1. F-43m InP containing 7.3×10²⁰ cm⁻³ of Cd_In defects (3.7% of In sites), ordered doping with neutral centers, lattice parameters constrained to undoped r2SCAN+rVV10 values, excluding spin-orbit coupling: r²SCAN (remark: the same calculation in HSE06 missed its lab check) rise of the absorption edge 0.320 eV, optical effective mass of the holes 0.527 m_e, unscreened plasma energy 1.38 eV
2. F-43m GaAs containing 6.9×10²⁰ cm⁻³ of Si_Ga defects (3.12% of Ga sites), periodic dopants in charge state q = 0, undoped lattice parameters from r2SCAN, w/o SOC: r²SCAN (remark: the same calculation in HSE06 missed its lab check; the sampled k-points may miss some valleys) rise of the absorption edge (undoped host with as many electrons in jellium) 0.791 eV, optical effective mass (undoped host with as many electrons in jellium) 0.198 m_e, unscreened plasma energy (undoped host with as many electrons in jellium) 2.19 eV
3. InAs (F-43m) with Sn on 3.7% of the In sites (6.6×10²⁰ cm⁻³), periodic array of neutral dopants, at the undoped r2SCAN+rVV10 lattice, no spin-orbit coupling: r²SCAN (remark: the same calculation in HSE06 missed its lab check) rise of the absorption edge (undoped host with as many electrons in rigid bands) 1.449 eV, optical effective mass (undoped host with as many electrons in rigid bands) 0.239 m_e, unscreened plasma energy (undoped host with as many electrons in rigid bands) 1.95 eV
4. H-doped In$_{2}$O$_{3}$ (Ia-3, 4.17% of O sites substituted, 1.9×10²¹ cm⁻³), periodic dopants in charge state q = 0, undoped lattice parameters from r2SCAN, w/o SOC: LAK on r2SCAN geometries (remark: the same calculation in HSE06 missed its lab check) rise of the absorption edge (undoped host with as many electrons in rigid bands) 1.680 eV, optical effective mass (undoped host with as many electrons in rigid bands) 0.463 m_e, unscreened plasma energy (undoped host with as many electrons in rigid bands) 2.39 eV
5. Ge-doped GaAs (F-43m, 6.25% of Ga sites substituted, 1.4×10²¹ cm⁻³), periodic dopants in charge state q = 0, undoped lattice parameters from r2SCAN, w/o SOC: r²SCAN (remark: the same calculation in HSE06 missed its lab check) rise of the absorption edge (undoped host with as many electrons in rigid bands) 0.962 eV, optical effective mass (undoped host with as many electrons in rigid bands) 0.234 m_e, unscreened plasma energy (undoped host with as many electrons in rigid bands) 2.84 eV
6. Ge (Fd-3m) with Ga on 1.56% of the Ge sites (6.8×10²⁰ cm⁻³), periodic array of neutral dopants, at the undoped r2SCAN lattice, no spin-orbit coupling, conduction band edge taken at L: TASK on r2SCAN geometries (remark: the same calculation in HSE06 missed its lab check) rise of the absorption edge (undoped host with as many holes in rigid bands) 0.671 eV, optical effective mass (undoped host with as many holes in rigid bands) 0.267 m_e, unscreened plasma energy (undoped host with as many holes in rigid bands) 1.88 eV
7. ZnO (P63mc) with F on 2.08% of the O sites (8.8×10²⁰ cm⁻³), periodic array of neutral dopants, at the undoped r2SCAN lattice, no spin-orbit coupling: HSE06 on r2SCAN geometries (remark: this method missed its lab check) rise of the absorption edge (undoped host with as many electrons in rigid bands) 1.134 eV, optical effective mass (undoped host with as many electrons in rigid bands) 0.419 m_e, unscreened plasma energy (undoped host with as many electrons in rigid bands) 1.70 eV
8. InGaZnO4 (R3m) with Zr on 11.1% of the Zn sites (1.4×10²¹ cm⁻³), crystal with Ga and Zn in separate layers, periodic array of neutral dopants, at the undoped r2SCAN lattice, no spin-orbit coupling: HSE06 on r2SCAN geometries (remark: this method missed its lab check) rise of the absorption edge (undoped host with as many electrons in rigid bands) 1.902 eV, optical effective mass (undoped host with as many electrons in rigid bands) 0.619 m_e, unscreened plasma energy (undoped host with as many electrons in rigid bands) 2.46 eV
9. Ge (Fd-3m) with Bi on 1.56% of the Ge sites (6.8×10²⁰ cm⁻³), periodic array of neutral dopants, at the undoped r2SCAN lattice, no spin-orbit coupling, conduction band edge taken at L: r²SCAN (remark: the same calculation in HSE06 missed its lab check) rise of the absorption edge (undoped host with as many electrons in rigid bands) 0.504 eV, optical effective mass (undoped host with as many electrons in rigid bands) 0.167 m_e, unscreened plasma energy (undoped host with as many electrons in rigid bands) 2.37 eV
10. F-43m GaAs containing 6.9×10²⁰ cm⁻³ of Cd_Ga defects (3.12% of Ga sites), periodic dopants in charge state q = 0, undoped lattice parameters from r2SCAN, w/o SOC: r²SCAN (remark: the same calculation in HSE06 missed its lab check) rise of the absorption edge (undoped host with as many holes in rigid bands) 0.417 eV, optical effective mass (undoped host with as many holes in rigid bands) 0.409 m_e, unscreened plasma energy (undoped host with as many holes in rigid bands) 1.52 eV
11. F-43m GaAs containing 8.1×10²⁰ cm⁻³ of Ge_Ga defects (3.7% of Ga sites), periodic dopants in charge state q = 0, undoped lattice parameters from r2SCAN, w/o SOC: HSE06 on r2SCAN geometries (remark: this method missed its lab check) rise of the absorption edge (undoped host with as many electrons in rigid bands) 0.811 eV, optical effective mass (undoped host with as many electrons in rigid bands) 0.204 m_e, unscreened plasma energy (undoped host with as many electrons in rigid bands) 2.34 eV
12. F-43m InP containing 6.1×10²⁰ cm⁻³ of Se_P defects (3.12% of P sites), ordered doping with neutral centers, lattice parameters constrained to undoped r2SCAN+rVV10 values, excluding spin-orbit coupling: r²SCAN (remark: the same calculation in HSE06 missed its lab check) rise of the absorption edge (undoped host with as many electrons in rigid bands) 0.995 eV, optical effective mass (undoped host with as many electrons in rigid bands) 0.271 m_e, unscreened plasma energy (undoped host with as many electrons in rigid bands) 1.77 eV
13. F-43m InP containing 6.1×10²⁰ cm⁻³ of Si_P defects (3.12% of P sites), ordered doping with neutral centers, lattice parameters constrained to undoped r2SCAN+rVV10 values, excluding spin-orbit coupling: LAK on r2SCAN geometries (remark: the same calculation in HSE06 missed its lab check) rise of the absorption edge (undoped host with as many holes in rigid bands) 0.315 eV, optical effective mass (undoped host with as many holes in rigid bands) 0.551 m_e, unscreened plasma energy (undoped host with as many holes in rigid bands) 1.24 eV
14. Fd-3m Ge_(1−x)Bi_x with x = 0.463% (2.0×10²⁰ substitutional Bi atoms per cm³), neutral dopants on a regular lattice, r2SCAN cell of the dopant-free crystal, SOC off, L valley used for the CBM: LAK on r2SCAN geometries (remark: the same calculation in HSE06 missed its lab check; the sampled k-points may miss some valleys) rise of the absorption edge (undoped host with as many electrons in jellium) 0.168 eV, optical effective mass (undoped host with as many electrons in jellium) 0.151 m_e, unscreened plasma energy (undoped host with as many electrons in jellium) 1.36 eV
15. crystalline InGaZnO$_{4}$ (R3m) containing 4.9×10²⁰ cm⁻³ of substitutional Si on 4% of the In positions, periodically doped crystal, Ga and Zn segregated by layer, neutral dopants, cell held at the pristine r2SCAN size and shape, no spin-orbit interaction: r²SCAN (remark: the same calculation in HSE06 missed its lab check) rise of the absorption edge (undoped host with as many electrons in rigid bands) 0.794 eV, optical effective mass (undoped host with as many electrons in rigid bands) 0.354 m_e, unscreened plasma energy (undoped host with as many electrons in rigid bands) 1.38 eV
16. F-43m GaAs containing 3.4×10²⁰ cm⁻³ of Si_As defects (1.56% of As sites), periodic dopants in charge state q = 0, undoped lattice parameters from r2SCAN, w/o SOC: r²SCAN (remark: the same calculation in HSE06 missed its lab check) rise of the absorption edge 0.262 eV, optical effective mass of the holes 0.404 m_e, unscreened plasma energy 1.08 eV
17. F-43m InAs containing 2.8×10²⁰ cm⁻³ of Si_In defects (1.56% of In sites), ordered doping with neutral centers, lattice parameters constrained to undoped r2SCAN+rVV10 values, excluding spin-orbit coupling: LAK on r2SCAN geometries (remark: the same calculation in HSE06 missed its lab check; the sampled k-points may miss some valleys) rise of the absorption edge (undoped host with as many electrons in jellium) 1.149 eV, optical effective mass (undoped host with as many electrons in jellium) 0.242 m_e, unscreened plasma energy (undoped host with as many electrons in jellium) 1.26 eV
18. Fd-3m Ge_(1−x)Al_x with x = 1.56% (6.8×10²⁰ substitutional Al atoms per cm³), neutral dopants on a regular lattice, r2SCAN cell of the dopant-free crystal, SOC off, L valley used for the CBM: TASK on r2SCAN geometries (remark: the same calculation in HSE06 missed its lab check) rise of the absorption edge 0.652 eV, optical effective mass of the holes 0.271 m_e, unscreened plasma energy 1.87 eV
19. In-doped ZnO (P63mc, 2.08% of Zn sites substituted, 8.8×10²⁰ cm⁻³), periodic dopants in charge state q = 0, undoped lattice parameters from r2SCAN, w/o SOC: LAK on r2SCAN geometries (remark: the same calculation in HSE06 missed its lab check) rise of the absorption edge (undoped host with as many electrons in rigid bands) 1.140 eV, optical effective mass (undoped host with as many electrons in rigid bands) 0.438 m_e, unscreened plasma energy (undoped host with as many electrons in rigid bands) 1.67 eV
20. ZnO (space group P63mc) doped with 1.2×10²¹ cm⁻³ I (2.78% of the O sublattice), periodic dopants in charge state q = 0, undoped lattice parameters from r2SCAN, w/o SOC: r²SCAN (remark: the same calculation in HSE06 missed its lab check) rise of the absorption edge (undoped host with as many electrons in rigid bands) 1.353 eV, optical effective mass (undoped host with as many electrons in rigid bands) 0.470 m_e, unscreened plasma energy (undoped host with as many electrons in rigid bands) 1.86 eV
21. F-43m InAs containing 5.6×10²⁰ cm⁻³ of Cd_In defects (3.12% of In sites), ordered doping with neutral centers, lattice parameters constrained to undoped r2SCAN+rVV10 values, excluding spin-orbit coupling: r²SCAN (remark: the same calculation in HSE06 missed its lab check) rise of the absorption edge (undoped host with as many holes in rigid bands) 0.396 eV, optical effective mass (undoped host with as many holes in rigid bands) 0.473 m_e, unscreened plasma energy (undoped host with as many holes in rigid bands) 1.27 eV
22. C-doped InP (F-43m, 6.25% of P sites substituted, 1.2×10²¹ cm⁻³), ordered doping with neutral centers, lattice parameters constrained to undoped r2SCAN+rVV10 values, excluding spin-orbit coupling: TASK on r2SCAN geometries (remark: the same calculation in HSE06 missed its lab check) rise of the absorption edge (undoped host with as many holes in rigid bands) 0.502 eV, optical effective mass (undoped host with as many holes in rigid bands) 0.520 m_e, unscreened plasma energy (undoped host with as many holes in rigid bands) 1.80 eV
23. SnO2 (P42/mnm) with As on 6.25% of the Sn sites (1.7×10²¹ cm⁻³), periodic array of neutral dopants, at the undoped r2SCAN lattice, no spin-orbit coupling: r²SCAN (remark: the same calculation in HSE06 missed its lab check) rise of the absorption edge (undoped host with as many electrons in rigid bands) 1.818 eV, optical effective mass (undoped host with as many electrons in rigid bands) 0.454 m_e, unscreened plasma energy (undoped host with as many electrons in rigid bands) 2.29 eV
24. F-43m InAs containing 5.6×10²⁰ cm⁻³ of Be_In defects (3.12% of In sites), ordered doping with neutral centers, lattice parameters constrained to undoped r2SCAN+rVV10 values, excluding spin-orbit coupling: r²SCAN (remark: the same calculation in HSE06 missed its lab check) rise of the absorption edge (undoped host with as many holes in rigid bands) 0.396 eV, optical effective mass (undoped host with as many holes in rigid bands) 0.473 m_e, unscreened plasma energy (undoped host with as many holes in rigid bands) 1.27 eV